First-principles data

elementary step SiH$_{2}$OH* + * → SiH$_{2}$* + OH* on Ru(0001) | harmonic transition-state theory on r²SCAN+rVV10//rev-vdW-DF2 (remark: the same calculation in rev-vdW-DF2 missed its lab check on barriers; a bond is so stretched that an adsorbate may be little more than its pieces; the barrier may be far too high, as the path may not begin at the reactant's lowest pose) | log10 of the forward rate constant in s⁻¹ (200 °C) -0.6 | log10 of the forward rate constant in s⁻¹ (300 °C) 1.6 | log10 of the forward rate constant in s⁻¹ (400 °C) 3.1
ligand dissociation on Al/Ir-terminated IrAl(110) (*Al(CH$_{3}$CH(CH$_{2}$)CH$_{3}$)(Cp) → *Al(Cp) + *CH$_{3}$CH(CH$_{2}$)CH$_{3}$) | harmonic transition-state theory on optB88-vdW//rev-vdW-DF2 (remark: the same calculation in rev-vdW-DF2 missed its lab check on barriers; no saddle, as the path falls straight to the products) | log10 of the forward rate constant in s⁻¹ (200 °C) 2.0 | log10 of the forward rate constant in s⁻¹ (300 °C) 4.1 | log10 of the forward rate constant in s⁻¹ (400 °C) 5.5 | log10 of the backward rate constant in s⁻¹ (300 °C, per site at unit coverages) 4.1
CNC(CH₃)NCHO(ads) → CNC(CH₃)NCO(ads) + H(ads) on the Ir(111) surface | harmonic transition-state theory on r²SCAN+rVV10//rev-vdW-DF2 (remark: the same calculation in rev-vdW-DF2 missed its lab check on barriers) | log10 of the forward rate constant in s⁻¹ (200 °C) 5.7 | log10 of the forward rate constant in s⁻¹ (300 °C) 7.0 | log10 of the forward rate constant in s⁻¹ (400 °C) 7.9 | log10 of the backward rate constant in s⁻¹ (300 °C, per site at unit coverages) 3.0
loss of chlorine from Al(N(CH$_{3}$)$_{2}$)3Cl* to form Al(N(CH$_{3}$)$_{2}$)3* and Cl* on aluminum-terminated RuAl(100) | harmonic transition-state theory on r²SCAN+rVV10//rev-vdW-DF2 (remark: the same calculation in rev-vdW-DF2 missed its lab check on barriers) | log10 of the forward rate constant in s⁻¹ (200 °C) 2.9 | log10 of the forward rate constant in s⁻¹ (300 °C) 4.8 | log10 of the forward rate constant in s⁻¹ (400 °C) 6.0 | log10 of the backward rate constant in s⁻¹ (300 °C, per site at unit coverages) 4.8
conversion of MoO(NH)Cl$_{4}$* and H* to MoO(NH)Cl$_{3}$* and HCl* on the mixed Mo–N termination of β-Mo$_{2}$N(001) | harmonic transition-state theory on RPBE//rev-vdW-DF2 (remark: a much lower path may exist; only an estimate, as no saddle converged; further bonds break past the saddle) | log10 of the forward rate constant in s⁻¹ (200 °C, per site at unit coverages) -11.7 | log10 of the forward rate constant in s⁻¹ (300 °C, per site at unit coverages) -7.2 | log10 of the forward rate constant in s⁻¹ (400 °C, per site at unit coverages) -4.1 | log10 of the backward rate constant in s⁻¹ (300 °C, per site at unit coverages) -18.6
dissociation of adsorbed Si$_{2}$H$_{6}$ into 2 adsorbed SiH$_{3}$ on Mo(110) at an O precoverage of 10.7 nm⁻², A = 1.12 nm² | harmonic transition-state theory on optB88-vdW//rev-vdW-DF2 (remark: the same calculation in rev-vdW-DF2 missed its lab check on clean surfaces' barriers; the layer rearranges into a higher form than its reference, and a lower one may exist; an adsorbate has partly split; an adsorbed state may be short-lived; it may split as it lands; the layer has a lower arrangement that the search missed) | log10 of the forward rate constant in s⁻¹ (200 °C) 7.0 | log10 of the forward rate constant in s⁻¹ (300 °C) 8.1 | log10 of the forward rate constant in s⁻¹ (400 °C) 8.8
the reaction Pt(CH2)(CH3)2(Cp)* → Pt(CH3)2(Cp)* + CH2* on Si-terminated PtSi(011) (axes b < a < c) | harmonic transition-state theory on rev-vdW-DF2 (remark: this method missed its lab check on barriers) | log10 of the forward rate constant in s⁻¹ (200 °C) 2.1 | log10 of the forward rate constant in s⁻¹ (300 °C) 4.1 | log10 of the forward rate constant in s⁻¹ (400 °C) 5.5 | log10 of the backward rate constant in s⁻¹ (300 °C, per site at unit coverages) 5.2
AlH$_{3}$(N(CH$_{3}$)$_{3}$)(a) → AlH$_{3}$(a) + N(CH$_{3}$)$_{3}$(a) on mixed Al/Sc-terminated Al$_{3}$Sc (111) | harmonic transition-state theory on optB88-vdW//rev-vdW-DF2 (remark: the same calculation in rev-vdW-DF2 missed its lab check on barriers; it probably has a faster way to split) | log10 of the forward rate constant in s⁻¹ (200 °C) 7.3 | log10 of the forward rate constant in s⁻¹ (300 °C) 8.4 | log10 of the forward rate constant in s⁻¹ (400 °C) 9.2 | log10 of the backward rate constant in s⁻¹ (300 °C, per site at unit coverages) 7.4 | log10 of the reaction probability per collision from the gas (300 °C) 0.0
reaction MoBr4* + SiCl3* → MoBr3* + SiBrCl3* on Mo/Si-terminated tetragonal MoSi2(110) | harmonic transition-state theory on rev-vdW-DF2 (remark: this method missed its lab check on barriers; close to its periodic image, so may depend on the cell's size; a much lower path may exist) | log10 of the forward rate constant in s⁻¹ (200 °C, per site at unit coverages) -2.9 | log10 of the forward rate constant in s⁻¹ (300 °C, per site at unit coverages) -0.2 | log10 of the forward rate constant in s⁻¹ (400 °C, per site at unit coverages) 1.7 | log10 of the backward rate constant in s⁻¹ (300 °C, per site at unit coverages) 6.4
step in which adsorbed CH$_{3}$N(CH$_{2}$)CH$_{2}$O and adsorbed O react to give adsorbed CH$_{3}$N(CH$_{2}$)CHO and adsorbed OH on Cu(111) | harmonic transition-state theory on rev-vdW-DF2 (remark: this method missed its lab check on barriers) | log10 of the forward rate constant in s⁻¹ (200 °C, per site at unit coverages) 9.3 | log10 of the forward rate constant in s⁻¹ (300 °C, per site at unit coverages) 10.0 | log10 of the forward rate constant in s⁻¹ (400 °C, per site at unit coverages) 10.5 | log10 of the backward rate constant in s⁻¹ (300 °C, per site at unit coverages) 2.2
the reaction CH3CH2OH* → CH3CH2O* + H* on Rh(111) precovered with 9.9 CO per nm², 1.01 nm² cell | harmonic transition-state theory on r²SCAN+rVV10//rev-vdW-DF2 (remark: the same calculation in rev-vdW-DF2 missed its lab check on clean surfaces' barriers; the slab's lower magnetic state isn't used) | log10 of the forward rate constant in s⁻¹ (200 °C) -0.1 | log10 of the forward rate constant in s⁻¹ (300 °C) 2.2 | log10 of the forward rate constant in s⁻¹ (400 °C) 3.9 | log10 of the backward rate constant in s⁻¹ (300 °C, per site at unit coverages) 4.8 | log10 of the reaction probability per collision from the gas (300 °C, if the layer doesn't block it) -6.8
the reaction SiCl2I2* → SiClI2* + Cl* on Si-terminated NiSi2(111) | harmonic transition-state theory on optB88-vdW//rev-vdW-DF2 (remark: the same calculation in rev-vdW-DF2 missed its lab check on barriers; a lower path, on which other bonds change too, may exist) | log10 of the forward rate constant in s⁻¹ (200 °C) 5.5 | log10 of the forward rate constant in s⁻¹ (300 °C) 6.9 | log10 of the forward rate constant in s⁻¹ (400 °C) 7.9 | log10 of the backward rate constant in s⁻¹ (300 °C, per site at unit coverages) -3.7 | log10 of the reaction probability per collision from the gas (300 °C) -4.4